Calculated properties

| Formula | Symmetry | Functional | Remark | Formation energy referenced to the Pm phases of RbNaH$_{2}$O$_{2}$ and CsNaH$_{2}$O$_{2}$ [meV/atom] |
|---|---|---|---|---|
| CsRbNa$_{2}$H$_{4}$O$_{4}$ | Cm | SevenNet-0 (machine-learned potential) | doubtful: the cell and its end members may not have kept one structure | -1.287 |